formula & symmetry & case & functional & result \\
\hline
AlInMgTe4 & I-4 & - & DFT-r2SCAN & elastic shear modulus 15 GPa; tensile modulus 39 GPa \\
Co4InO8 & F-43m & - & Boltzmann equation in r2SCAN+U & off-diagonal share of the phonon thermal conductivity at 300 K in an r2SCAN+U BTE calculation 1.07 %; average phonon linewidth-to-frequency ratio at 300 K from the Boltzmann transport equation with r2SCAN+U 0.67 % \\
HgCdS2 & P3m1 & temperature: 300 & DFT-HSE06 & HSE06 BTE lattice thermal conductivity κ_L in the best-conducting direction at 300 K 3.65 W/m-K; Tr(κ_L)/3 of the isotope-pure crystal at 300 K from the phonon Boltzmann equation with HSE06 3.34 W/m-K; proportion of heat-carrying phonon scattering due to 4-phonon interactions at 300 K (Peierls-Boltzmann equation, HSE06 hybrid functional) 33.0 %; phonon MFP at 50% of cumulative κ_L at 300 K from the HSE06 Boltzmann transport equation 34.3 nm; phonon thermal conductivity along a at 300 K from the BTE with HSE06 force constants 3.65 W/m-K; phononic thermal conductivity κ_ph parallel to the crystallographic b axis at 300 K from the BTE at the HSE06 level 3.65 W/m-K \\
GeInO2 & R3m & - & DFT-r2SCAN & ρ 5.89 g/cc; energy relative to the most stable decomposition products 268 meV per atom; E_coh per atom 4.22 eV/atom; N(E_F) 0.12 per eV per atom \\